Calculated properties

compound, case, method, remark, co-adsorption energy of both molecules before reaction (negative if bound) [eV], reaction energy (from the separated reactants to the separated products) [eV], "reaction energy (from the separated reactants to the adsorbed products, before desorption) [eV]", desorption energy of both gaseous products [eV]
amorphous SiO2 slab terminated with OH at an areal density of 4.1 nm⁻², "etch step (*O)Si(OH)3 + H2O(g) + H2O(g) → *OH + H2O(g) + Si(OH)4(g) (H2O breaking the last Si-O back bond, with a second H2O as the proton's relay; once the site has reacted with 2 H2O), at the Si that starts bonded to O at 1.62, O at 1.63, O at 1.63 and O at 1.63 Å, whose 1.63 Å bond breaks, 1.45 nm² cell", RPBE//r2SCAN+rVV10, "not checked against measurements; one patch of a glass that a learned potential made; one site of one small amorphous model; the surface is metastable, as it has a lower form", -0.73, 0.09, -0.50, 0.59